Q: What does optB88-vdW give for a Ga-on-Sn substitution in Se4SnZr in #10 (-3% biaxial strain in the (100) plane ({0001} of the parent hexagonal lattice), 1 in 4 substituted) (remark: doubtful: it includes the strain energy of another functional's geometry)?
A: The substitution energy E_sub is -0.14 eV.

Q: What does r2SCAN+rVV10 give for a sheet of 1T-CrTe2 in P-3m1 (1 layer)?
A: The WF is 5.66 eV.

Q: What does DFT-LDA give for the LT-GePtTi(110) surface (d_slab = 4.2 Å) (remark: doubtful: it includes the strain energy of another functional's geometry)?
A: The surface formation energy is 2.11 J/m^2.

Task: estimate the SevenNet-l3i5 (machine-learned potential) result for a neutral Ge vacancy (site 3 of 3) in Ge3Si in R-3m (32-atom cell, Si-rich).
Answer: ΔEf 1.34 eV

Q: What does DFT (PBE) give for a Si-on-As substitution (site 1 of 2) in Al5As2PSb2 in #1 (site fraction 1/6) (remark: doubtful)?
A: The substitution energy E_sub is 1.71 eV.

Q: What does DFT (PBEsol) give for the CdPt2Zn(110) surface in #123 (d_slab = 4.1 Å)?
A: The WF is 4.80 eV.

Task: estimate the DFT (PBEsol) result for TiS in P63/mmc.
Answer: formation energy from the elements -1.59 eV per atom
As measured, it has a formation enthalpy of -65 kcal/mol (298 K).

Task: estimate the DFT (PBEsol) result for a neutral Mg interstitial in InGaMgO4 in R3m (28-atom cell, from the pure elements).
Answer: ΔEf 2.34 eV

Q: What does DFT (PBEsol) give for the rock-salt ClCs(110) surface (d_slab = 7.5 Å) (remark: doubtful: it includes the strain energy of another functional's geometry)?
A: The surface formation energy is 0.21 J/m^2.

Q: What does r2SCAN meta-GGA give for Hf2O8SnZr in #121?
A: The electron effective mass is 0.93 m₀.

Q: What does DFT (PBEsol) give for the (11-20) surface of millerite (NiS) in R3m (9.4 Å film)?
A: The surface formation energy is 0.83 J/m^2.

Task: estimate the DFT (PBE) result for the Ge2NiRu(001) surface in #11 (d_slab = 12.6 Å).
Answer: WF 4.51 eV